First-principles data

According to r²SCAN, an O atom (bonded to 2 In and 1 Zn; 2.78 Å from the defect) at an O vacancy holding two H (charge 0; as two H on metals; the missing O was bonded to 2 In, 1 Ga and 1 Zn; nearest metals Zn at 2.0 Å, Ga at 2.4 Å, In at 2.5 Å, In at 2.5 Å and Ga at 3.3 Å) in reduced-density amorphous InGaZnO4 (ρ = 4.75 g cm⁻³) (remark: not checked against measurements; a learned potential made the glass; with the core hole its sign may differ) has an initial-state ΔBE(O 1s) vs. the O mean in the defect-free film of -0.53 eV and an initial-state ΔBE(O 1s) vs. the same atom without the defect of 0.05 eV.